Crystal  Symmetry  Case  Method  Calculated maximum bandgap in the neighbourhood of the Fermi energy [eV]  Calculated E_LUMO − E_HOMO [eV]
orthorhombic ordered Cd0.5Zn0.5O  Cmmm, No. 65  neutral oxygen monovacancy (next to 2 Zn), 32 atoms/cell  PBEsol  1.169  1.169